formula & symmetry & system & method & remark & result \\
\hline
H-terminated Si0.75Ge0.25(001)-(2×1), pseudomorphically strained to Si (−1.0%) & - & reaction Si3H8(g) + H* → SiH3* + Si2H6(g) (exchange with a surface group; the molecule's Si atom gives one of its own H atoms to the leaving group, and takes the surface's) at a surface Si atom, surface cell area 2.36 nm² & transition-state theory on ωB97M-V//r2SCAN+rVV10 with a CCSD(T) cluster correction & not checked against measurements; one random arrangement of the alloy & log rate (base 10, s⁻¹ per free site) with the gas at 1 Torr as the initial state, at 400 °C -10.1; log rate (base 10, s⁻¹ per free site) with the gas at 1 Torr as the initial state, at 600 °C -7.4; log rate (base 10, s⁻¹ per free site) with the gas at 1 Torr as the initial state, at 800 °C -5.6; log rate (base 10, s⁻¹ per free site) with the gas at 1 Torr as the initial state, at 1000 °C -4.3; log10 of the rate constant in s⁻¹ from the adsorbed state at 400 °C -2.3; log10 of the rate constant in s⁻¹ from the adsorbed state at 600 °C 1.3 \\
surface reaction C2H2_ads → CHC_ads + H_ads on single-crystal Pt(111) & - & - & RPBE//rev-vdW-DF2 & - & activation barrier relative to the adsorbed reactant 1.39 eV; transition-state energy relative to the gas-phase reactant -0.52 eV \\
5-ML WSe2 with AbA/BaB/AcA/CbC/BcB interlayer registry & - & stacking written from the bottom layer up, anion sites capitalized & r2SCAN+rVV10 & not checked against measurements & electrostatic potential offset of layer 2 relative to layer 1 (averaged over each layer's atoms, layers labelled from the bottom) 6.8 mV; areal density of electrons transferred upward from layer 1 to layer 2 -0.11 ×10¹² cm⁻²; electrostatic potential offset of layer 3 relative to layer 2 (averaged over each layer's atoms, layers labelled from the bottom) -47.6 mV; areal density of electrons transferred upward from layer 2 to layer 3 1.44 ×10¹² cm⁻²; electrostatic potential offset of layer 4 relative to layer 3 (averaged over each layer's atoms, layers labelled from the bottom) -48.2 mV; areal density of electrons transferred upward from layer 3 to layer 4 1.44 ×10¹² cm⁻² \\
single Rh atom on unsupported 1H-phase WS2 monolayer with one substitutional O at an upper-face S site & - & - & r2SCAN+rVV10 & this method missed its lab check & binding strength at the deepest site, measured from the isolated atom (positive if bound) 2.68 eV; energy at the penetration transition state, referenced to the free atom 2.14 eV; formation energy at the most stable site, referenced to bulk Rh 3.11 eV; energy relative to bulk Rh at the transition state for passing through 7.92 eV; energy at the global minimum site vs. adatom on the pristine sheet 0.00 eV; energy at the top of the pass-through path measured from the adatom state on the pristine monolayer 4.81 eV \\
bare Mo(110) & - & O atom (bonded to N, and to 2 Mo of the surface) of intact adsorbed NO, coverage 0.89 per nm² & RPBE ΔSCF on r2SCAN+rVV10 geometries & - & O 1s binding energy (referenced to the Fermi level, calibrated to one measured line) 531.38 eV \\
substrate-free film of 3 cation layers cut parallel to (0001) from a wurtzite-type ZnO crystal (P63mc) & - & 2×2 cell, with 1 × (O²⁻ added on the positive face and O²⁻ taken off on the negative face) per 36 Å² cell & r2SCAN+rVV10 & not checked against measurements & average bond length d_avg of O coordinated to 3 metal atoms at the surface with negative polarization charge 1.88 Å; mean atoms-in-molecules (AIM) charge per O atom bonded to 3 cations at the negative (P−) polar face -1.20 e \\
reaction Ru(dmbd)(CO)3* → Ru(dmbd)(CO)2* + CO* on Ru(0001) precovered with 7.5 O per nm² & - & 1.59 nm² cell, dmbd: 2,3-dimethylbutadiene & r2SCAN+rVV10//rev-vdW-DF2 & the same calculation in rev-vdW-DF2 missed its lab check on clean surfaces' barriers & transition-state energy relative to the gas-phase reactant -2.66 eV; ΔΔE_TS (covered − clean, each vs. gas phase) 1.56 eV \\
hexagonal Ni2P (dinickel phosphide) & P-62m, hexagonal & geometry optimized at the r²SCAN level & DFT (r2SCAN) & - & G/A (ballistic) across (0001) 0.616 ×10¹⁵ S/m²; G/A (ballistic) across (10-10) 0.624 ×10¹⁵ S/m²; G/A (ballistic) across (11-20) 0.640 ×10¹⁵ S/m²; G/A (ballistic) across (10-11) 0.607 ×10¹⁵ S/m² \\